{"compound": "InGaZnO4 (amorphous, quench rate = 3 K/ps)", "system": "In atom (bonded to 6 O; 2.52 Å from the defect) at an O vacancy holding one H (charge -1; as H on metal; the missing O was bonded to 2 Ga and 1 Zn; nearest metals Ga at 1.6 Å, Zn at 1.7 Å, Ga at 2.1 Å, Ga at 3.1 Å and Zn at 3.5 Å)", "method": "LAK on r2SCAN geometries", "remark": "such values missed their lab check, which had only other elements; a learned potential made the glass; it may ionize in a larger cell; metals trap two of the electrons, and in HSE06 such forms are almost never as stable as charge +1", "quadrupole coupling C_Q of ¹¹⁵In [MHz]": 257}